| compound | case | method | remark | result |
|---|---|---|---|---|
| Cu (110), bare | reaction MoO2Cl2 → MoO2Cl* + Cl* at a full inhibitor layer of butanethiol (bound by BuSH → C4H9S* + ½ H2; 5.6 per nm²), cell footprint 1.08 nm², gas pressure set to 10 Pa | transition-state theory on r²SCAN+rVV10 | not checked against measurements; from a constrained structure, not a true saddle; the inhibitors move aside, over an unknown barrier; the top may be a constrained point on the way into the layer; with estimated vibrations | Arrhenius activation energy at 400 °C, relative to the adsorbed state 1.60 eV; common logarithm of the forward reaction rate coefficient (per second, from the adsorbed state) at 400 °C 0.2; log10 of the reverse rate constant in s⁻¹ at 400 °C -1.3; base-10 logarithm of the per-site forward rate in s⁻¹ at 400 °C, assuming no reverse reaction -9.8 |
| amorphous SiO2 film surface with an areal OH density of 4.1/nm² | reaction [C8H17O3P]H* + Hf(NMe2)4 → [C8H17O3P]Hf(NMe2)3* + HNMe2 (Hf(NMe2)4 = tetrakis(dimethylamido)hafnium) at a full inhibitor layer of octylphosphonic acid (bound by OctPO3H2 + OH* → PC8H18O3* + H2O; 4.1 per nm²), cell footprint 1.45 nm², gas pressure set to 10 Pa | transition-state theory on HSE06-D3(BJ)//r²SCAN+rVV10 | not checked against measurements; one patch of a glass that a learned potential made; the slab has a lower form; with estimated vibrations | Arrhenius activation energy at 250 °C, relative to the adsorbed state 2.18 eV; common logarithm of the forward reaction rate coefficient (per second, from the adsorbed state) at 250 °C -11.1; log10 of the reaction probability at 250 °C -24.3 |
| hydroxylated monoclinic HfO2(-111) slab with a terminal OH density of 2.3 nm⁻² and a bridging OH density of 2.3 nm⁻² | reaction [C6H6N]* + Hf(NMe2)4 → NMe2* + [C6H6N]Hf(NMe2)3 (Hf(NMe2)4 = tetrakis(dimethylamido)hafnium) at a full inhibitor layer of aniline (bound by aniline + OH* → C6H6N* + H2O; 4.6 per nm²), cell footprint 1.31 nm², gas pressure set to 10 Pa | transition-state theory on optB88-vdW//r²SCAN+rVV10 | not checked against measurements; from a constrained structure, not a true saddle; with estimated vibrations | Arrhenius activation energy at 250 °C, relative to the adsorbed state 7.94 eV; common logarithm of the forward reaction rate coefficient (per second, from the adsorbed state) at 250 °C -70.0; log10 of the reaction probability at 250 °C -81.9 |
| W (110), bare | reaction WOCl4 → WOCl3* + Cl* at a full inhibitor layer of aniline (bound by aniline → C6H6N* + ½ H2; 2.7 per nm²), cell footprint 1.48 nm², gas pressure set to 10 Pa | transition-state theory on r²SCAN+rVV10 | not checked against measurements; each molecule is taken to wait as the bound ion; from a constrained structure, not a true saddle; the adsorbed precursor is ionized, so this holds only at about one per cell; with estimated vibrations | Arrhenius activation energy at 400 °C, relative to the adsorbed state 0.46 eV; log10 of the prefactor of the reaction from the adsorbed state in s⁻¹ at 400 °C 12.2; common logarithm of the forward reaction rate coefficient (per second, from the adsorbed state) at 400 °C 8.8; base-10 logarithm of the per-site forward rate in s⁻¹ at 400 °C, assuming no reverse reaction 4.0 |
| amorphous Al2O3 with 7.2 OH per nm² | reaction O-H* + MoO2Cl2 → O-MoO2Cl* + HCl at a full inhibitor layer of butylsilane (bound by SiH3(nBu) + H* → SiC4H11* + H2; 2.7 per nm²), 1.11 nm² cell, gas at 10 Pa | transition-state theory on HSE06-D3(BJ)//r²SCAN+rVV10 | not checked against measurements; one patch of a glass that a learned potential made; the slab has a lower form; with estimated vibrations | Arrhenius activation energy at 400 °C, relative to the adsorbed state 0.44 eV; common logarithm of the forward reaction rate coefficient (per second, from the adsorbed state) at 400 °C 9.9; log10 of the reverse rate constant in s⁻¹ at 400 °C 10.7; log10 of the reaction probability at 400 °C -1.5 |
| a-Si3N4 surface bearing 4.3 NH2 groups and 4.3 NH groups per nm² | reaction N-H* + Hf(NMe2)4 → N-Hf(NMe2)3* + HNMe2 (Hf(NMe2)4 = tetrakis(dimethylamido)hafnium) at a full inhibitor layer of phenol (bound by phenol → C6H5O* + H*; 1.7 per nm²), less one molecule per cell,, cell footprint 1.16 nm², gas pressure set to 10 Pa | transition-state theory on optB88-vdW//r²SCAN+rVV10 | not checked against measurements; its edge-sharing tetrahedra may be unusually reactive; one patch of a glass that a learned potential made; the slab has a lower form; with estimated vibrations | Arrhenius activation energy at 250 °C, relative to the adsorbed state 0.40 eV; common logarithm of the forward reaction rate coefficient (per second, from the adsorbed state) at 250 °C 9.3; log10 of the reverse rate constant in s⁻¹ at 250 °C 9.3; log10 of the reaction probability at 250 °C -1.1 |
| clean TiN(100) | reaction Ru(tmm)(CO)3 → Ru(tmm)(CO)2* + CO* (Ru(tmm)(CO)3 = tricarbonyl(trimethylenemethane)ruthenium) at a full inhibitor layer of iodoethane (bound by EtI → C2H5* + I*; 1.7 per nm²), less one molecule per cell,, cell footprint 1.78 nm², gas pressure set to 10 Pa | transition-state theory on optB88-vdW//r²SCAN+rVV10 | not checked against measurements; an unconfirmed saddle; its electronic state is in doubt; with estimated vibrations | Arrhenius activation energy at 250 °C, relative to the adsorbed state 0.73 eV; common logarithm of the forward reaction rate coefficient (per second, from the adsorbed state) at 250 °C 6.1; log10 of the reverse rate constant in s⁻¹ at 250 °C 0.1; base-10 logarithm of the per-site forward rate in s⁻¹ at 250 °C, assuming no reverse reaction 2.0 |
| hydroxylated (-111) surface of monoclinic ZrO2, with 4.5 bridging OH groups per nm² | reaction Ru(cymene)(chd) → Ru(cymene)* + chd (Ru(cymene)(chd) = (1,3-cyclohexadiene)(p-cymene)ruthenium), cell footprint 1.33 nm², gas pressure set to 10 Pa | transition-state theory on rev-vdW-DF2//r²SCAN+rVV10 | this method missed its lab check on sticking probabilities; a higher saddle may lie on the way; a lower path may exist; an approximate top, which may be no true saddle; crowded by its periodic images; other bonds change too | Arrhenius activation energy at 250 °C, relative to the adsorbed state 2.45 eV; common logarithm of the forward reaction rate coefficient (per second, from the adsorbed state) at 250 °C -9.3; log10 of the reverse rate constant in s⁻¹ at 250 °C 3.0; log10 of the reaction probability at 250 °C -20.0 |
| hexagonal-phase La2O3(0001) hydroxylated to 10.0 OH groups/nm² | reaction [C4H9S]* + Ru(EtCp)2 → EtCp* + [C4H9S]Ru(EtCp) (Ru(EtCp)2 = bis(ethylcyclopentadienyl)ruthenium) at a full inhibitor layer of butanethiol (bound by BuSH + OH* → C4H9S* + H2O; 5.8 per nm²), less one molecule per cell,, cell footprint 1.20 nm², gas pressure set to 10 Pa | transition-state theory on rev-vdW-DF2//r²SCAN+rVV10 | not checked against measurements; from a constrained structure, not a true saddle; other bonds change too; the slab has a lower form; the surface has many forms, and lower ones may exist; with estimated vibrations | Arrhenius activation energy at 250 °C, relative to the adsorbed state 6.54 eV; common logarithm of the forward reaction rate coefficient (per second, from the adsorbed state) at 250 °C -50.2; log10 of the reaction probability at 250 °C -62.5 |
| Ru (0001), bare | reaction Ru(tmm)(CO)3 → C7H5O3Ru* + H* (by C-H scission; Ru(tmm)(CO)3 = tricarbonyl(trimethylenemethane)ruthenium) at a full inhibitor layer of 1,3-diisopropylimidazol-2-ylidene (bound by IiPr → C9H15N2* + ½ H2; 1.9 per nm²), cell footprint 1.57 nm², gas pressure set to 10 Pa | transition-state theory on rev-vdW-DF2//r²SCAN+rVV10 | not checked against measurements; the inhibitors move aside, over an unknown barrier; with estimated vibrations | Arrhenius activation energy at 250 °C, relative to the adsorbed state 0.90 eV; common logarithm of the forward reaction rate coefficient (per second, from the adsorbed state) at 250 °C 3.8; log10 of the reverse rate constant in s⁻¹ at 250 °C 6.6; log10 of the reaction probability at 250 °C -11.2 |
| amorphous TiO2 film surface with an areal OH density of 4.1/nm² | reaction Ru(acac)2(CO)2 → Ru(acac)2(CO)* + CO (Ru(acac)2(CO)2 = bis(acetylacetonato)dicarbonylruthenium), cell footprint 1.46 nm², gas pressure set to 10 Pa | transition-state theory on optB88-vdW//r²SCAN+rVV10 | r2SCAN+rVV10 missed its lab check on sticking probabilities; a lower, reacted state exists; one patch of a glass that a learned potential made; with estimated vibrations | Arrhenius activation energy at 250 °C, relative to the adsorbed state 1.53 eV; common logarithm of the forward reaction rate coefficient (per second, from the adsorbed state) at 250 °C -1.4; log10 of the reverse rate constant in s⁻¹ at 250 °C 5.7; log10 of the reaction probability at 250 °C -8.8 |
| Rh (111), bare | reaction Hf(NMe2)4 → C8H23HfN4* + H* (by C-H scission; Hf(NMe2)4 = tetrakis(dimethylamido)hafnium), cell footprint 0.99 nm², gas pressure set to 10 Pa | transition-state theory on optB88-vdW//r²SCAN+rVV10 | r2SCAN+rVV10 missed its lab check on sticking probabilities; crowded by its periodic images; its electronic state is in doubt; r2SCAN+rVV10's magnetism here may be an artefact | Arrhenius activation energy at 250 °C, relative to the adsorbed state 0.42 eV; common logarithm of the forward reaction rate coefficient (per second, from the adsorbed state) at 250 °C 8.9; log10 of the reverse rate constant in s⁻¹ at 250 °C 5.9; log10 of the reaction probability at 250 °C 0.0 |
| Mo (110), bare | reaction CoCp(CO)2 → C7H4CoO2* + H* (by C-H scission; CoCp(CO)2 = dicarbonyl(cyclopentadienyl)cobalt), cell footprint 1.12 nm², gas pressure set to 10 Pa | transition-state theory on rev-vdW-DF2//r²SCAN+rVV10 | this method missed its lab check on sticking probabilities; a structure isn't fully relaxed; the adsorbed molecule has a nearly broken bond; with estimated vibrations | Arrhenius activation energy at 250 °C, relative to the adsorbed state 0.71 eV; common logarithm of the forward reaction rate coefficient (per second, from the adsorbed state) at 250 °C 6.5 |
| GaN(0001) with 0.75 ML OH + 0.25 ML H2O on the surface Ga atoms | reaction O-H* + Hf(NMe2)4 → O-Hf(NMe2)3* + HNMe2 (with further changes of bonds; Hf(NMe2)4 = tetrakis(dimethylamido)hafnium), cell footprint 1.05 nm², gas pressure set to 10 Pa | transition-state theory on HSE06-D3(BJ)//r²SCAN+rVV10 | r2SCAN+rVV10 missed its lab check on sticking probabilities; a lower path may exist; a lower, reacted state exists; the polar slab has an unscreened field; the slab has a lower form | Arrhenius activation energy at 250 °C, relative to the adsorbed state 0.26 eV; common logarithm of the forward reaction rate coefficient (per second, from the adsorbed state) at 250 °C 10.2; log10 of the reaction probability at 250 °C -3.7 |
| amorphous MoO3, OH coverage 4.1 nm⁻² (native MoOx model) | reaction Ru(cymene)(chd) → Ru(cymene)* + chd (Ru(cymene)(chd) = (1,3-cyclohexadiene)(p-cymene)ruthenium), cell footprint 1.46 nm², gas pressure set to 10 Pa | transition-state theory on HSE06-D3(BJ)//r²SCAN+rVV10 | r2SCAN+rVV10 missed its lab check on sticking probabilities; a lower path may exist; an upper limit; from a constrained structure, not a true saddle; its electronic state is in doubt; one patch of a glass that a learned potential made; with estimated vibrations | Arrhenius activation energy at 250 °C, relative to the adsorbed state 1.95 eV; common logarithm of the forward reaction rate coefficient (per second, from the adsorbed state) at 250 °C -6.1; log10 of the reaction probability at 250 °C -9.3 |
| 4H-SiC(0001) slab with every top-layer silicon atom terminated by one hydrogen atom | reaction Ru(dmbd)(CO)3 → Ru(dmbd)(CO)2* + CO (Ru(dmbd)(CO)3 = tricarbonyl(2,3-dimethylbutadiene)ruthenium), cell footprint 0.98 nm², gas pressure set to 10 Pa | transition-state theory on ωB97M-V//r²SCAN+rVV10 | r2SCAN+rVV10 missed its lab check on sticking probabilities; on the hexagonally stacked one of this polytype's two terraces | Arrhenius activation energy at 250 °C, relative to the adsorbed state 1.52 eV; common logarithm of the forward reaction rate coefficient (per second, from the adsorbed state) at 250 °C -1.0; log10 of the reverse rate constant in s⁻¹ at 250 °C 9.2; log10 of the reaction probability at 250 °C -14.4 |
| Si0.5Ge0.5(100)-(2×1), with one Cl on each dimer atom | reaction Cl* + SiH3Cl → H* + SiH2Cl2, 1.22 nm² cell, gas at 10 Pa | transition-state theory on r²SCAN+rVV10 | this method missed its lab check on sticking probabilities; one random arrangement of the alloy | Arrhenius activation energy at 250 °C, relative to the adsorbed state 1.38 eV; log10 of the prefactor of the reaction from the adsorbed state in s⁻¹ at 250 °C 11.0; common logarithm of the forward reaction rate coefficient (per second, from the adsorbed state) at 250 °C -2.3; log10 of the reverse rate constant in s⁻¹ at 250 °C -0.2; log10 of the reaction probability at 250 °C -16.2 |